First-principles data

When the (100) surface of Hf2CN (P4/nmm) (9.7 Å film) is calculated with MS1, the workfunction is 3.1 eV.
When the (001) surface of Sc3BiTe2 (Immm) (12.4 Å film) is calculated with vdW-DF3-opt2, the workfunction is 3.6 eV.